Within HSE06, a (010)-oriented ordered AlP0.8Sb0.2 surface (space group Cm, no. 8) (7.9 Å thick film) is found to have a theoretical Eg of 1.84 eV.
a (110)-oriented AgPd2Sb surface (space group Fm-3m, no. 225) (9.1 Å thick film) was studied in PET-MAD-S 1.6 (machine-learned potential), where its surface formation energy equals 0.82 J m⁻².
A neutral Ta vacancy (site 1 of 2) in Ta2Sn3SSe9 (space group P3m1) (45-atom cell) was studied in LDA, where its DOS near EF (about ±0.4 eV) equals 0.305 states/eV per atom.
Within PBEsol, P substituting for Se (site 1 of 3) in Cu3SbSe4 (space group Pmn21) (1 in 16) is found to have a DOS near EF (about ±0.4 eV) of 0.412 states/eV per atom.
SiGeBi2Te6 (space group P31m, no. 157) was studied in BEEF-vdW, where its cell volume per atom equals 37.3 Å³ per atom.
Within BEEF-vdW, orthorhombic NbKO3 is found to have a theoretical maximum gap around the Fermi energy of 2.165 eV and a theoretical E_LUMO − E_HOMO of 2.165 eV.
LiCa4B3N6 (space group Im-3m) was studied in LDA, where its theoretical maximum gap around the Fermi energy equals 2.082 eV and its theoretical E_LUMO − E_HOMO equals 2.082 eV.
Within r2SCAN, the (100) surface of MgAg8In2 (space group C2/m) (7.2 Å film) is found to have a surface formation energy of 0.85 J m⁻².
a (001)-oriented Au2PdHf surface (space group Pmmn, no. 59) (20.0 Å thick film) was studied in r2SCAN+rVV10, where its theoretical Eg equals 0.00 eV.
Within LDA, In substituting for Zn (site 4 of 4) in HgZn2Se3 (space group P3m1) (1 in 12) (remark: doubtful: it includes the strain energy of another functional's geometry) is found to have a ΔE_sub of 0.77 eV.
Within r2SCAN, a Mo substitutional on vanadium (Mo_V) in IrV3Zr2 (space group R-3m, no. 166) (sublattice concentration 1/12) (remark: doubtful: the average over energy may be far from the value at the Fermi level itself, and can even change the other way) is found to have a DOS near EF (about ±0.4 eV) of 0.761 states/eV per atom.
Cl substituting for Se (site 3 of 7) in In2Ga6Se7S (space group P3m1) (1 in 21) was studied in DD-PBE0 (remark: doubtful), where its net magnetic moment of the simulation cell (spin only) equals 1 μB.
Within r2SCAN, PbSnPd2F12 (space group R-3m, no. 166) is found to have a cell volume per atom of 13.2 Å³ per atom.
A neutral native Te interstitial (Te_i) in Pt2Te3 (space group R-3c, no. 167) (30-atom supercell) was studied in r2SCAN+D3(BJ)+SOC, where its DOS near EF (about ±0.4 eV) equals 0.507 states/eV per atom.
Within r2SCAN, a (010)-oriented WZnCd2O6 surface (space group P2_1/c, no. 14) (8.2 Å thick film) is found to have an ionization energy of 6.40 eV.
Within HSE06, the (11-20) surface of Ni2AgCuAl6 (space group P3m1) (4.1 Å film) (remark: doubtful: it includes the strain energy of another functional's geometry) is found to have a surface formation energy of 1.34 J m⁻².
Within r2SCAN, a (010)-oriented VZnO3 surface (space group Cmcm, no. 63) (5.1 Å thick film) is found to have a maximum spin magnetic moment on a single atom of 0.754 μB.
A neutral vacancy on the S sublattice (VS) (site 6 of 7) in Sn2Hf2S7Se (space group Pm, no. 6) (24-atom supercell, referenced to the pure elements) was studied in r2SCAN+D3(BJ), where its formation energy equals 2.31 eV.
InAgSr3 (space group Cmcm, no. 63) was studied in HSE06, where its theoretical Eg equals 0.00 eV.
a (10-10)-oriented Fe3RuY2 surface (space group P6_3/mmc, no. 194) (8.7 Å thick film) was studied in PBEsol, where its work function φ equals 2.99 eV.
a (100)-oriented Ru2LaGeN surface (space group Cmcm, no. 63) (7.9 Å thick film) was studied in HSE06 (remark: doubtful: it includes the strain energy of another functional's geometry), where its surface formation energy equals 1.78 J m⁻².
Within PET-OMat-S (machine-learned potential), HfCuNS (space group R-3m, no. 166) is found to have a Voigt–Reuss–Hill shear modulus of 51.15 GPa, a Young's modulus (Voigt–Reuss–Hill average) of 136.8 GPa, an elastic stiffness constant C11 of 216.1 GPa, an elastic stiffness constant C12 of 141.7 GPa, an elastic stiffness constant C13 of 87.23 GPa and an elastic stiffness constant C33 of 207.3 GPa.
Within PET-MAD-S 1.6 (machine-learned potential), NiTaP (space group Pnma, no. 62) is found to have a cell volume per atom of 12.7 Å³ per atom.
As substituting for P in MgZnSi2P4 (space group I-4) (1 in 16) was studied in r2SCAN+D3(BJ), where its ΔE_sub equals 0.28 eV.
a (110)-oriented LaMg4Ba3 surface (space group P4/mmm, no. 123) (5.9 Å thick film) was studied in HSE06, where its work function φ equals 2.66 eV.
a (110)-oriented NiPt3Fe2 surface (space group P4/mmm, no. 123) (7.6 Å thick film) was studied in vdW-DF-C09, where its work function φ equals 4.86 eV.
Within PET-OMAD-S (machine-learned potential), a neutral vacancy on the Sb sublattice (VSb) in ordered InAs0.75Sb0.25 (space group P-4m2, no. 115) (32-atom supercell, referenced to the pure elements) is found to have a formation energy of 2.00 eV.
Within v2-sregTM, a neutral vacancy on the La sublattice (VLa) in AuCu3La2As4 (space group P-4m2, no. 115) (40-atom supercell) is found to have a DOS near EF (about ±0.4 eV) of 0.263 states/eV per atom.
a (11-20)-oriented RuCaO3 surface (space group R-3c, no. 167) (11.0 Å thick film) was studied in PBEsol, where its DOS near EF (about ±0.2 eV) equals 0.625 states/eV per atom, its spin polarization near the Fermi level equals -4.40 % and its maximum spin magnetic moment on a single atom equals 0.720 μB.
Within HSE03, a (11-20)-oriented Ni2Y2Te surface (space group P-6m2, no. 187) (6.0 Å thick film) (remark: doubtful: it includes the strain energy of another functional's geometry) is found to have a surface formation energy of 1.07 J m⁻².
Within HSE06, Zn replacing B (site 2 of 2) in CaB₄O₇ (space group No. 31) (substitution level 1/16) is found to have a lattice constant a of 10.77 angstrom, a cell parameter along the b axis of 4.430 angstrom, a lattice parameter c of 4.241 angstrom, a ⟨dNN⟩ (dopant site, 4-fold coordination) of 1.874 angstrom and a volume change per atom of 4.332 %.
Within HSE06, AgLi2KI4 (space group Aem2, no. 39) is found to have a formation enthalpy of -1.22 eV/atom.